Computed values

1. single oxygen vacancy flanked by 2 N that substitute for 2 O, near the interface of amorphous ZrO2 on amorphous Al2O3, 0.1 Å into the amorphous Al2O3 from interface 1: HSE (remark: one site in one model; shallow levels aren't counted; involves a charge at which two N have bonded as N2 or its anion; a nearby site is lower; a lower state of another sort isn't counted; the defect moves or rebonds away from this site; includes a wider rearrangement of the stack) stable charge state at the a-ZrO2 VBM 6 e, stable charge q with the Fermi energy at the amorphous ZrO2 conduction-band edge -2 e